At the HSE level, the (110) surface of MgBeS2 [I-42d] (ending in S over MgBe, from the bulk band edges) shows a CBM depth below vacuum of 2.8 eV.

At the r2SCAN+U level, NiV2O6 (110) [C2/c] (terminated by O (out of VO2) over VO (out of VO2) and O) shows a theoretical band gap energy at the crystal face of 2.70 eV.

According to r2SCAN+rVV10, the (101) surface of Ba2ZnSe3 [Pnma] (ending in half a plane of Zn over 2 Se, from the bulk band edges) has a CBM depth below vacuum of 3.2 eV.

According to HSE, N substituting for Se (N_Se) in KAuSe [Cmcm] has a (0/-) thermodynamic transition level above the valence band edge of 1.74 eV and a (0/-) thermodynamic transition level below the conduction band edge of 0.99 eV.

According to r²SCAN, BiGaTeO6 (0001) [P312] (terminated by a half-occupied layer of Bi over 3 O, from the bulk band edges) has a CBM depth below vacuum of 2.5 eV.

According to r²SCAN, Fe5Ga2B2 (110) [Cmce] (terminated by a half-occupied layer of Fe over Fe and B) has a Δz of surface Fe (positive away from the slab center) of 0.02 Å.

According to r²SCAN, interstitial F diffusion in tetragonal SrTiO3 (-1 charge state) (remark: this method missed its lab check) has an activation energy for migration in the (1 1 0) plane of 0.92 eV.

At the r²SCAN level, interstitial Cl diffusion in ordered zinc-blende In0.5Ga0.5As (+1 charge state) (remark: not checked against measurements) shows an activation energy for migration in the (0 0 1) plane of 1.19 eV.

According to r2SCAN+U, the (0001) surface of Fe2(SO4)3 [R-3] (ending in Fe over 3 O) has a Δz of surface Fe (positive away from the slab center) of -0.85 Å.

At the r²SCAN level, NiPt (100) [C2/m] (terminated by Pt over Ni) shows a site-projected magnetic moment of the outermost Pt atoms of 0.30 μB and a site-projected magnetic moment of the outermost Ni atoms of 1.08 μB.

At the r²SCAN level, a single aluminum impurity atom in MoN [P63/mmc] (remark: it replaces Mo; with a chemical potential of 0.0 eV for the replaced atom) shows a ΔH_sol (elemental solute reference) of -0.70 eV.

According to HSE, Mg2In2SeS4 [P-3m1] has a theoretical monolayer bandgap Eg of 1.59 eV.

At the DD-RSH-CAM level, I substituting for Se (I_Se) in OsSbSe [P21/c] shows a (+/0) thermodynamic transition level above the valence band edge of 1.04 eV, a (+/0) thermodynamic transition level below the conduction band edge of 0.59 eV, a (0/-) thermodynamic transition level above the valence band edge of 1.09 eV and a (0/-) thermodynamic transition level below the conduction band edge of 0.53 eV.

At the HSE level, the S–In complex (S_O–In_Hf) in m-HfO2 (remark: a level of In_Hf–S_O may be missing) shows a binding energy (EF = Ev + Eg/2, energy released on pairing) of 0.69 eV, a binding energy (n-type limit, EF = Ec, energy released on pairing) of 0.57 eV and a binding energy (neutral defects, energy released on pairing) of 1.77 eV.

At the r2SCAN+U level, BaMnF4 (100) [Cmc21] (terminated by BaMnF4 over BaMnF4) shows a Δz of surface Mn (positive away from the slab center) of -0.07 Å and a Δz of surface Ba (positive away from the slab center) of -0.16 Å.

According to r²SCAN, Cl migration by the interstitial mechanism in MgO [Fm-3m] (rock-salt, charge +1) has a three-dimensional migration energy of 2.10 eV.

According to r²SCAN, half-Heusler LiAlSi (311) (terminated by Si over Al and, on the other side, terminated by Li over Al) has a mean surface energy γ of 1.24 J m⁻² and a mean tensile surface stress averaged over in-plane directions of 0.8 N/m.

According to r2SCAN+rVV10 with HSE06 band edges, a Se self-interstitial (Se_i) in ordered CdSe0.5S0.5 [P-4m2] (growth conditions giving the lowest defect formation energy) has a formation energy in the +2 charge state with the Fermi level at the valence band maximum of 0.91 eV, a formation energy in the +1 charge state with the Fermi level at the valence band maximum of 1.12 eV and a formation energy in the 0 charge state with the Fermi level at the valence band maximum of 1.62 eV.

According to r²SCAN, BaPtTaO6 (0001) [P312] (terminated by a half-occupied layer of Ba over 3 O) has a surface formation energy of 0.8 J m⁻².

At the r²SCAN level, a single antimony impurity atom in CaPdIn [Pnma] (remark: it replaces In; with a chemical potential of -0.78 eV for the replaced atom) shows a ΔH_sol (elemental solute reference) of -1.25 eV.

According to r2SCAN+rVV10 with HSE06 band edges, W substituting for Nb (W_Nb) in LiNbCl6 [R-3] (growth conditions giving the lowest defect formation energy) (remark: The perfect crystal gains by a distortion that a defect or a carrier set off in another calculation, so it is probably unstable at 0 K, and these numbers are for the undistorted form) has a formation energy in the +1 charge state with the Fermi level at the valence band maximum of -2.02 eV, a formation energy in the 0 charge state with the Fermi level at the valence band maximum of 0.07 eV and a formation energy in the -1 charge state with the Fermi level at the valence band maximum of 2.91 eV.

At the r²SCAN level, AlB2-type GdB2 (0001) (terminated by a half-occupied layer of Gd over 2 B) shows a surface formation energy of 2.4 J m⁻².

At the r2SCAN with HSE06 band edges level, Li substituting for Hg (Li_Hg) in AgCuHgSiS4 [I-4] shows a (0/-) thermodynamic transition level above the valence band edge of 0.06 eV and a (0/-) thermodynamic transition level below the conduction band edge of 1.40 eV.

According to r2SCAN with HSE06 band edges, C substituting for O (C_O) in Si5O(PO4)6 [R-3] (frac. coords [0.08, 0.87, 0.14], Wyckoff symbol 18f) has a no. of unpaired electrons for defect charge +2 of 0.00, a no. of unpaired electrons for defect charge 0 of 2, a no. of unpaired electrons for defect charge -1 of 1 and a no. of unpaired electrons for defect charge -2 of 0.00.